DFT results

| crystal | space group | theory | result |
|---|---|---|---|
| Ag2BeGeS4 | I-4, no. 82 | r²SCAN | band gap's slope at 300 K -0.45 meV/K; band gap's zero point shift -142 meV; band gap's shift at 300 K -212 meV; band gap's change from 0 to 300 K -70 meV; mean electronic permittivity 6.40 |
| cubic BP | - | r²SCAN | band gap's slope at 300 K (by thermal expansion) 0.01 meV/K; band gap's zero point shift (by thermal expansion) 12 meV; band gap's shift at 300 K (by thermal expansion) 14 meV |